Calculated properties

Within RPBE//rev-vdW-DF2, the reaction Co(iPr-amd)2* → Co(iPr-amd)* + iPr-amd* on Co/Si-terminated CoSi(100) (iPr-amd: N,N'-diisopropylacetamidinate) (remark: this method puts whole depositions too far uphill; close to its periodic image, so may depend on the cell's size; may be bound too weakly, as this method favours another spin) is found to have a reaction energy (each species adsorbed separately) of -1.46 eV.
The reaction Mo(CO)6 → Mo(CO)5* + CO* at a full inhibitor layer of acetic acid (bound by AcOH → C2H3O2* + ½ H2; 7.4 per nm²) on bare W(110) surface (1.48 nm² cell) was studied in rev-vdW-DF2//r2SCAN+rVV10 (remark: not checked against measurements; a structure isn't fully relaxed; from a constrained structure, not a true saddle; the inhibitors move aside, over an unknown barrier), where its transition-state energy (relative to the separated reactants) equals 6.02 eV, its activation barrier (from the adsorbed state) equals 6.32 eV and its shift of the transition-state energy by the inhibitor (inhibited less uninhibited surface, each at its best site) equals 10.86 eV.
Within DD-PBE0 on HSE06 geometries, a carbon substitutional on oxygen in MgO (charge -1, spin 1/2, about D3d symmetry, nucleus: Mg with 5 O at 2.10 to 2.17 Å and 1 C at 2.11 Å, 2.11 Å from the atom with the most spin, mean of 6 alike) (remark: the isotropic part lacks core polarization) is found to have an isotropic ²⁵Mg hyperfine coupling a of -7.90 MHz and an axial ²⁵Mg hyperfine coupling b (A∥ = a + 2b) of -1.36 MHz.
A surface Co atom (bonded to 9 Co, and to Cl of the adsorbate; 0.1 Å above the adsorbate-free surface's top heavy atom; one of 7 alike) beside reacted Si2Cl6 (split into Cl3Si2 (on Co) and 3 × Cl (on Co)) on pristine Co(0001) (coverage 1.19 per nm²) was studied in RPBE ΔSCF on r2SCAN+rVV10 geometries (remark: its lab check passed, but had no case like this; its calibration, in a metal, may not carry over; other products may be lower; about the mean of a spin-split line), where its core-level Co 2p3/2 binding energy (from the Fermi level, calibrated to one measured line) equals 778.02 eV.
Within r2SCAN+rVV10, HfCp2Me2 adsorbed on hydroxylated α-Al2O3(0001), with 15.3 bridging OH per nm² (coverage 0.73 per nm², intact) (remark: not checked against measurements) is found to have an adsorption energy (negative if bound) of -0.92 eV.
An ordered monolayer of the thiol C12H23F3S (R-SH → RS* + H*, R = 12,12,12-trifluorododecyl, H* on a surface anion) on clean anatase TiO₂(101) surface (3.45 molecules per nm², 2 per cell) was studied in BEEF-vdW on rev-vdW-DF2 geometries (remark: this kind of calculation missed its lab check; such changes were mostly too negative; protons moved, so the layer isn't quite the equation's product), where its change in work function on coating (the step in the vacuum level, with no band bending) equals -0.36 eV.
A surface Si atom (bonded to 3 O, and to C of the adsorbate; 1.6 Å below the adsorbate-free surface's top heavy atom) beside reacted C2H2 (turned into C2H3O (with OH from the slab, on Si)) on α-cristobalite SiO2(101) with 4.9 single silanols per nm² (coverage 0.61 per nm²) was studied in HSE06 ΔSCF on r2SCAN+rVV10 geometries (remark: its lab check passed, but had no case like this; other products may be lower), where its core-level Si 2p3/2 binding energy (from the vacuum level of the adsorbate-free surface, calibrated to one measured line) equals 108.08 eV and its core-level Si 2p3/2 binding-energy shift (relative to the substrate's own line) equals -0.61 eV.
Within HSE06 on r2SCAN geometries, a Ga atom (bonded to 4 O; 3.90 Å from the defect) at an O vacancy holding one H (charge -1; as H on metal; the missing O was bonded to 3 In and 1 Ga; nearest metals Ga at 1.3 Å, In at 1.7 Å, In at 2.6 Å, In at 2.6 Å and In at 3.7 Å) in amorphous In-Ga oxide (In:Ga = 3:1) (remark: such values missed their lab check; a learned potential made the glass; metals trap two of the electrons, and in HSE06 such forms are almost never as stable as charge +1) is found to have a quadrupole coupling C_Q of ⁷¹Ga of -14.8 MHz.
the elementary step WO₂* + * → WO* + O* on tetragonal WSi₂(112) with Si termination was studied in r2SCAN+rVV10//rev-vdW-DF2 (remark: the same calculation in rev-vdW-DF2 missed its lab check), where its energy of the transition state relative to the gas-phase reactant equals -4.86 eV.
Within PBE0-D3(BJ)//ωB97X-D3(BJ), the gas-phase dissociative ionization e⁻ + AlMe2(AsH3) → AlMe2 + AsH3⁺ + 2 e⁻ (remark: not checked against measurements) is found to have a thermochemical threshold energy at 0 K of 10.07 eV.
The etch step (*Ge)2(*GeF)SiF + HF(g) → (*Ge)(*GeF)SiF2 + *GeH (HF breaking the Si-Ge back bond) on Si0.5Ge0.5(100)-(2×1), with one F on each dimer atom (at the Si that starts bonded to F at 1.59, Ge at 2.38, Ge at 2.38 and Ge at 2.46 Å, whose 2.38 Å bond breaks, 1.22 nm² cell) was studied in r2SCAN+rVV10 (remark: its k-points omit Γ, so the gap may be too wide; one random arrangement of the alloy), where its highest occupied level of the slab (before the step, relative to vacuum) equals -7.05 eV and its lowest unoccupied level of the slab (before the step, relative to vacuum) equals -5.64 eV.
Within PBEsol, Mg at the coincidence boundary between Cu (111) and Ti (0001) (one solute atom per 0.66 nm², matched at 4:3 surface cells, rotated by 30°, Ti strained by -0.6% and -0.6%) (remark: not checked against measurements; an idealized interface, with no sites tried inside the Ti) is found to have a segregation energy from a substitutional site in bulk Cu (negative if bound) (most stable site) of -0.03 eV.
Y/Nb co-substituted Pca2₁ ZrO₂ (Y on 6.25% of cation sites, Nb on 6.25% of cation sites) ((001) film at 0% biaxial strain, one quasi-random Zr28Y2Nb2O64 cell, uniform polarization reversal with oxygen crossing the cation planes, through Pbcm) was studied in r2SCAN+rVV10 (remark: not checked against measurements), where its switching barrier equals 125.6 meV per formula unit, its energy of the reversed state relative to the start, with the dopants left in place equals 0.5 meV per formula unit and its spontaneous polarization (half the charge switched along c) equals 66.8 μC/cm².
Within harmonic transition-state theory on RPBE//rev-vdW-DF2, the reaction Al(hfac)(CH3)* → Al(hfac)* + CH3* on Al-terminated θ-CuAl2(001) (hfac: hexafluoroacetylacetonate) is found to have a log10 of the forward rate constant in s⁻¹ (200 °C) of -2.8, a log10 of the forward rate constant in s⁻¹ (300 °C) of -0.1, a log10 of the forward rate constant in s⁻¹ (400 °C) of 1.8 and a log10 of the backward rate constant in s⁻¹ (300 °C, per site at unit coverages) of 7.1.
ZrO₂:Gd,Ce (antipolar Pbca, Gd = 6.25% of cations, Ce = 3.12% of cations, compensating V_O = 1.56% of O sites) (stress-free, one quasi-random Zr29Gd2CeO63 cell) was studied in r2SCAN (remark: not checked against measurements), where its energy relative to the polar Pca21 phase equals -3.0 meV per formula unit.
Titanium occupying the silicon site at a single Shockley fault with (3,1) stacking on the (0001) plane of SiC (space group P6₃mc, #186) (4H polytype, Zhdanov numbers counted towards the Si face, charge 0) was studied in PBEsol on rescaled r2SCAN geometries (VASP) (remark: not checked against measurements), where its segregation energy (on the site nearest the fault plane, negative if bound, from the bulk's cubic site) equals 0.075 eV and its segregation energy (on the lowest site near the fault, negative if bound, from the bulk's cubic site) equals -0.008 eV.
Within optB88-vdW//r2SCAN+rVV10, the reaction RuO4 → RuO4* (between the inhibitors) at a full inhibitor layer of ethanethiol (bound by EtSH → C2H5S* + ½ H2; 6.3 per nm²) on bare Ru(0001) surface (1.57 nm² cell) (remark: not checked against measurements; the inhibitors move aside, over an unknown barrier; the top may be a constrained point on the way into the layer) is found to have a transition-state energy (relative to the separated reactants) of -0.35 eV.
Within ωB97M-V/SMD//B3LYP-D4, NH₂O⁻-induced Ge–Ge cleavage of Ge(GeH₃)(OH)₂-GeH₃ in water (cluster model for Ge) (3 further explicit waters, etchant at 1 mol/L, associative path) (remark: this method missed its lab check; ωB97M-V's barriers for Ge and SiGe are far above those from measured etch rates) is found to have a gas-phase electronic part of the Gibbs energy barrier at 25 °C of 88.6 kJ/mol, a continuum solvation part of the Gibbs energy barrier at 25 °C of 0.9 kJ/mol, a zero-point part of the Gibbs energy barrier at 25 °C of -17.5 kJ/mol, a thermal enthalpy part of the Gibbs energy barrier at 25 °C of 0.0 kJ/mol and an entropic (-TΔS) part of the Gibbs energy barrier at 25 °C of 0.0 kJ/mol.
MeOH adsorbed on bare monoclinic WO3(001) (coverage 0.92 per nm², intact) was studied in r2SCAN+rVV10, where its deformation energy of the surface equals 0.26 eV, its deformation energy of the adsorbate equals 0.04 eV, its interaction energy of the deformed adsorbate and surface equals -1.67 eV, its nonlocal dispersion term of the adsorption energy equals -0.26 eV, its zero-point energy change on adsorption equals 0.08 eV and its highest harmonic wavenumber of the adsorbate equals 3492 cm-1.
CaF2 (space group Fm-3m) (fluorite-type structure, in shear on (001) along [100], other stresses relaxed) was studied in HSE06 on r2SCAN geometries (remark: past the first instability in r2SCAN; on a coarse k-mesh that may miss the band edges), where its band gap (at r2SCAN's highest stress) equals 8.45 eV.
Hf(OEt)4 adsorbed on amorphous Si3N4 with 4.3 NH2 and 4.3 NH per nm² (coverage 0.43 per nm², intact) was studied in r2SCAN+rVV10 (remark: one small patch, and a learned potential made the glass; the surface is metastable, as it has a lower form), where its shortest bond from adsorbate Hf to surface N equals 2.25 Å, its shortest bond from adsorbate O to surface Si equals 1.82 Å, its shortest hydrogen bond (N-H···O, from the surface's H to the acceptor) equals 2.12 Å, its largest change in Hf-O bond length on adsorption equals 0.307 Å and its largest change in C-O bond length on adsorption equals 0.034 Å.
Within r2SCAN with semicore states, a Zn atom (bonded to 4 O at 1.89 to 2.07 Å) in amorphous InGaZnO4 of low density (4.75 g/cm³) (defect-free, quenched sample 4) (remark: such values missed their lab check; a learned potential made the glass) is found to have a quadrupole coupling C_Q of ⁶⁷Zn of -20.7 MHz.
Within binary-encounter-Bethe (BEB) theory on Hartree-Fock orbitals with an ωB97M-V threshold, gaseous GeCl2(OH)2 (name: dichlorodihydroxygermane) (remark: not checked against measurements) is found to have an electron-impact ionization rate coefficient (Maxwellian electrons, kT = 2 eV) of 1e-16 m³/s, an electron-impact ionization rate coefficient (Maxwellian electrons, kT = 3 eV) of 1.2e-15 m³/s, an electron-impact ionization rate coefficient (Maxwellian electrons, kT = 5 eV) of 1.1e-14 m³/s and an electron-impact ionization rate coefficient (Maxwellian electrons, kT = 10 eV) of 6.7e-14 m³/s.
A free-standing 1.14 nm thick (100) film of Rh (space group Fm-3m) (6 atomic layers, 300 K, current along [011]) was studied in PBEsol on rescaled r2SCAN geometries (remark: not checked against measurements), where its ballistic conductance per width equals 27.4 G₀/nm, its ballistic conductance per cross-sectional area equals 1.87 ×10¹⁵ S/m², its ratio to the bulk's ballistic conductance per area equals 0.805 and its ratio to the bulk's conductivity (at the same constant relaxation time) equals 0.634.